DFT results

hexagonal Sc$_3$GeN$_2$ (P6$_3$/mmc) | Boltzmann equation in r²SCAN (remark: without scattering by electrons; metallic, and in good metals electrons carry most of the heat; the lattice part leaves out scattering by electrons, so may be too high) | r²SCAN Wiedemann-Franz electronic thermal conductivity κ$_{el}$ at room temperature: 22.00 W/m-K | ratio of the largest to the smallest principal lattice thermal conductivity at room temperature calculated with r2SCAN: 1.42 | smallest principal value of the lattice thermal conductivity tensor at room temperature calculated with the r²SCAN functional: 5.76 W/m-K | direction-averaged lattice contribution to the thermal conductivity at room temperature from Boltzmann transport theory at the r2SCAN level: 7.39 W/m-K